A vacancy of C next to a vacancy of Si in 3C-SiC (space group F-43m) (3C polytype, charge +1, spin 3/2, about C3v symmetry) was studied in HSE06 (remark: such values missed their lab check; a state with opposed spins is lower; not HSE06's ground state; not corrected for spin contamination), where its spin-spin contribution to the zero-field splitting D equals 1456 MHz and its magnitude of the zero-field splitting parameter E (spin-spin contribution only) equals 0.00 MHz.
Within r2SCAN on HSE06 geometries, the vacancy complexed with an interstitial H atom in C (space group Fd-3m) (-1 charge state, spin-1, near-C_3v symmetry) (remark: such values missed their lab check; not corrected for spin contamination) is found to have a spin-spin contribution to the zero-field splitting D of 3078 MHz and a magnitude of the zero-field splitting parameter E (spin-spin contribution only) of 0.00 MHz.
Within HSE06, B at the Si position complexed with C at the Si position in β-Si3N4 (+1 charge state, spin-1, near-Cs symmetry) (remark: such values missed their lab check; not corrected for spin contamination) is found to have a spin-spin contribution to the zero-field splitting D of 41427 MHz and a magnitude of the zero-field splitting parameter E (spin-spin contribution only) of 190 MHz.
Within r2SCAN on HSE06 geometries, C at the O position complexed with Ga at the Si position in low quartz (SiO2) (q = -1, S = 1, approximate C1 symmetry) (remark: such values missed their lab check; not corrected for spin contamination) is found to have a spin-spin contribution to the zero-field splitting D of 24269 MHz and a magnitude of the zero-field splitting parameter E (spin-spin contribution only) of 382 MHz.
An Au substitutional complexed with an interstitial C atom in Si (q = 0, S = 3/2, approximate Cs symmetry) was studied in DD-PBE0 on HSE06 geometries (remark: such values missed their lab check; a state with opposed spins is lower; the ground state is unsure; not corrected for spin contamination; values under 150 MHz may be the supercell's; D's sign means little), where its spin-spin contribution to the zero-field splitting D equals -243 MHz and its magnitude of the zero-field splitting parameter E (spin-spin contribution only) equals 78 MHz.